First-principles data

Formula & Symmetry & Theory & Result \\
\hline
Hf3Co & No. 63 & r2SCAN & bulk modulus B 118 GPa \\
Sc4BiPTe2 & P2/m & r2SCAN & average imaginary part of the interband relative permittivity (800–2500 nm) 8.6 \\